We ran r2SCAN on LiCaFeAs2 [Cmc2_1] and found that its electron effective mass is 1.51 m0.
When CaLu2Se4 [P2/m] is calculated with r²SCAN+rVV10, the electron effective mass is 0.40 m0.
When NbHTe2 [R3m] is calculated with r²SCAN+rVV10, the electron effective mass is 0.50 m0.
When Sr3PbSe3S [Pm-3m] is calculated with r2SCAN, the electron effective mass is 0.20 m0.
When cinnabar (HgS) (carriers: electrons) is calculated with HSE06 with spin-orbit coupling where it matters, the electron effective mass is 0.48 m0. Experiment gives HgS (β, F-43m) an electron mass of 0.028 m_e.
We ran r²SCAN+rVV10 on cubic BaZrO3 and found that its electron effective mass is 0.55 m0.
When LiCdSb [Pnma] is calculated with r²SCAN+rVV10, the electron effective mass is 0.14 m0.
We ran r2SCAN on KLaTiO4 [P4/nmm] and found that its electron effective mass is 0.90 m0.
When Mo2Te3Se [P3m1] is calculated with r²SCAN+rVV10, the electron effective mass is 0.85 m0.
We ran r2SCAN on TlCa2Nb3O10 [P2_1/c] and found that its electron effective mass is 0.67 m0.
We ran r2SCAN on Zr2Pd2InSb [I-42d] and found that its electron effective mass is 0.62 m0.
When ScOI [R-3m] is calculated with r2SCAN, the electron effective mass is 1.55 m0.
When YHfTaO6 [P2_1/c] is calculated with r2SCAN, the electron effective mass is 5.92 m0.
We ran r²SCAN, without spin-orbit coupling on LiCaSb [Pnma] and found that its electron effective mass is 0.51 m0.
When Ba2HgWO6 [I-42m] is calculated with r2SCAN, the electron effective mass is 0.59 m0.
We ran r2SCAN on Na2BiSbS4 [Ccc2] and found that its electron effective mass is 0.57 m0.
When BP [R3m] is calculated with r2SCAN, the electron effective mass is 0.33 m0. In experiments on BP (zincblende, F-43m), the electron mass is 0.67 m_e (300 K).
We ran r2SCAN on LiSrInN2 [P2/m] and found that its electron effective mass is 0.18 m0.
When ZrBrCl4 [P-1] is calculated with r2SCAN, the electron effective mass is 1.96 m0.
We ran r²SCAN+rVV10 on CdSb [Pbca] and found that its electron effective mass is 0.16 m0. As measured, it has an electron mass of 0.15 m_e (density-of-states).
When Sn2SeS [Pmc2_1] is calculated with r2SCAN, the electron effective mass is 0.22 m0.
When Hg3GeSeS4 [P1] is calculated with r2SCAN, the electron effective mass is 0.18 m0.
When Li2TlO(OH) [Amm2] is calculated with r2SCAN, the electron effective mass is 0.54 m0.
When K2ZnGeO4 [I-4] is calculated with r2SCAN, the electron effective mass is 0.41 m0.
We ran r²SCAN+rVV10 on Rb3Sb2Br9 [P-3m1] and found that its electron effective mass is 0.41 m0.
When Cr2SeSBr2 [Pmm2] is calculated with r²SCAN+rVV10, the electron effective mass is 0.59 m0.
We ran r²SCAN+U on LiFeO2 [Fd-3m] and found that its electron effective mass is 1.25 m0.
When NaSnP [R3m] is calculated with r2SCAN, the electron effective mass is 0.30 m0.
We ran r²SCAN+rVV10 on InSbSi2Te6 [R3] and found that its electron effective mass is 0.34 m0.
We ran r2SCAN on LiAlAs2O7 [C2] and found that its electron effective mass is 0.48 m0.
We ran r2SCAN on Ba3V2O8 [R-3m] and found that its electron effective mass is 2.62 m0.
When CaPbS2 [P4/mmm] is calculated with r2SCAN, the electron effective mass is 0.18 m0.